## BaCd2Sb2 (space group #164), neutral missing barium atom, relative to the pure elements, supercell of 30 atoms
PBE results
defect formation enthalpy ΔH_f: 3.78 eV

## Ag4Bi4Se7S (space group #160), neutral selenium-on-bismuth antisite defect (next to 1 S and 5 Se), relative to the pure elements, supercell of 32 atoms
PBEsol results
remark: doubtful
defect formation enthalpy ΔH_f: 1.49 eV

## zinc-blende gallium antimonide, neutral gallium-on-antimony antisite defect, Sb-rich case, periodic cell with 32 atoms
r2SCAN results
remark: doubtful
defect formation enthalpy ΔH_f: 1.41 eV

## TiCrC2 (space group #166), neutral titanium-on-chromium antisite defect, relative to the pure elements, supercell of 28 atoms
LDA results
remark: doubtful: it includes the strain energy of another functional's geometry
defect formation enthalpy ΔH_f: -1.87 eV